PdV₅Nb₃ [Imm2, no. 44] by rSCAN (remark: doubtful: it includes the strain energy of another functional's geometry) → energy of mixing from Nb8Pd and V8Pd in the I4/mmm structure 53.64 meV/atom